First-principles data

a free-standing (100) film of 6 cation layers cut from antipolar orthorhombic (Pbca) Hf0.5Zr0.5O2 (indexed on a 10.0 × 5.2 × 5.1 Å cell, Hf and Zr in alternate planes, with 2 HF taken up on each face per 27 Å² cell) was studied in one-shot HSE06 on r²SCAN+rVV10 orbitals and geometries (remark: not checked against measurements; the bare film is only metastable; sensitive to the arrangement of H), where its ionisation energy minus that of the adsorbate-free film (taken from the bulk valence band edge, mean of both sides) equals 0.21 eV.

a free-standing (100) film of 6 cation layers cut from polar orthorhombic (Pca21) ZrO2 (polar axis c, with 1 HCl taken up on each face per 26 Å² cell) was studied in HSE06 on r²SCAN+rVV10 geometries (remark: not checked against measurements; the bare film is only metastable; sensitive to the arrangement of H), where its ionisation energy minus that of the adsorbate-free film (taken from the bulk valence band edge, mean of both sides) equals 0.65 eV.